1. hexagonal lanthanum(III) oxide (space group P3̄m1, no. 164), F_O–Ge_La, charge -1, spin 1/2, on the O site with 4 La at a mean 2.39 Å, about C1 symmetry, nucleus: O with 5 La at 2.39 to 2.85 Å, 3.44 Å from the atom with the most spin: HSE06 (remark: this charge is never the stable one) isotropic ¹⁷O hyperfine coupling a -9.18 MHz, axial ¹⁷O hyperfine coupling b (A∥ = a + 2b) -2.23 MHz, quadrupole coupling eQVzz/h of ¹⁷O 1.54 MHz, field-gradient asymmetry η 0.22, net spin on the atom (in its Voronoi cell) 0.023 electrons, net s spin on the atom (in its PAW sphere) 0.001 electrons
2. hafnium dioxide (space group Pca2₁, no. 29), C_O–v_O, charge +1, spin 1/2, on the O site with 4 Hf at a mean 2.18 Å and the O site with 4 Hf at a mean 2.18 Å, about C1 symmetry, nucleus: O with 3 Hf at 2.02 to 2.21 Å, 2.51 Å from the atom with the most spin: DD-PBE0 on HSE06 geometries (remark: this charge is never the stable one; the electron may be partly the host's own) isotropic ¹⁷O hyperfine coupling a -40.5 MHz, axial ¹⁷O hyperfine coupling b (A∥ = a + 2b) -12.2 MHz, quadrupole coupling eQVzz/h of ¹⁷O 1.96 MHz, net spin on the atom (in its Voronoi cell) 0.078 electrons
3. monoclinic zirconium oxide, Se_O, charge +3, spin 1/2, on the O site with 3 Zr at a mean 2.09 Å, about C1 symmetry, nucleus: O with 1 Se at 2.04 Å and 3 Zr at 2.15 to 2.35 Å, 2.04 Å from the atom with the most spin: HSE06 (remark: this charge is never the stable one) isotropic ¹⁷O hyperfine coupling a -24.0 MHz, axial ¹⁷O hyperfine coupling b (A∥ = a + 2b) -18.5 MHz, quadrupole coupling eQVzz/h of ¹⁷O -5.12 MHz, field-gradient asymmetry η 0.57, net spin on the atom (in its Voronoi cell) 0.109 electrons, net s spin on the atom (in its PAW sphere) 0.003 electrons
4. rock salt magnesia, B_Mg–B_Mg, charge +1, spin 1/2, about C2 symmetry, nucleus: O with 6 Mg at 2.08 to 2.20 Å, 2.79 Å from the atom with the most spin, mean of 2 alike: PBEsol on HSE06 geometries (remark: this charge is never the stable one) isotropic ¹⁷O hyperfine coupling a -3.26 MHz, axial ¹⁷O hyperfine coupling b (A∥ = a + 2b) -0.49 MHz, quadrupole coupling eQVzz/h of ¹⁷O 0.59 MHz, net spin on the atom (in its Voronoi cell) 0.002 electrons